Computed values

transition-state theory on rev-vdW-DF2//r²SCAN+rVV10 (no better than guessing on published processes) predicts that the initial uptake of MoCl5 after the inhibitor trimethoxy(propyl)silane (100 Pa; a layer with a one-molecule gap in each cell wherever it stays) on Ru(0001) (clean) vs. a-SiO₂ (4.1 OH nm⁻²) (at 10 Pa precursor) (remark: this method missed its lab check on sticking probabilities; first steps on ideal surfaces, not a film's selectivity; one patch of a glass that a learned potential made; the slab has a lower form; this approach missed its lab check on selectivity; uptake on Ru(0001) may be too high; uptake on SiO2 may be too low) has a log10 uptake rate on Ru(0001) minus log10 uptake rate on SiO₂ at 250 °C of 2.0, a log10 uptake rate on Ru(0001) minus log10 uptake rate on SiO₂ at 400 °C of 2.5 and a log10 uptake rate on Ru(0001) minus log10 uptake rate on SiO₂ at 550 °C of 2.8.